crystal; case; theory; remark; result
O interstitial near the interface between Al2O3 and Ga-terminated GaAs(001); 2.4 Å into the GaAs from interface 2, the lower cation-terminated (001) face of GaAs against Al2O3, bonded to 1 As + 1 Ga at charge 0, bonded to 4 Ga at charge -2; DFT-r2SCAN; "one site in one model; one charge is only metastable; its depth differs with its charge; the same calculation in HSE06 missed its lab check"; "E_t − E_v (0/-1), GaAs 2.38 eV; E_t − E_v (0/-2), GaAs 1.20 eV"
H interstitial near the interface between HfO2 and Ga-terminated GaAs(001); 4.4 Å into the amorphous HfO2 from interface 2, the lower cation-terminated (001) face of GaAs against HfO2, bonded to 1 O at charge +1, bonded to 2 Hf at charge -1; DFT-HSE06; "one site in one model; one charge is only metastable; includes a wider rearrangement of the stack; this method missed its lab check"; "E_t − E_v (+1/-1), GaAs 1.75 eV; depth of the (+1/-1) level below the GaAs conduction band minimum -0.50 eV; thermodynamic charge-state transition energy (+1/-1) measured from the valence band top of amorphous HfO2 3.92 eV; energy from the +1/-1 transition level up to the amorphous HfO2 CBM 1.64 eV"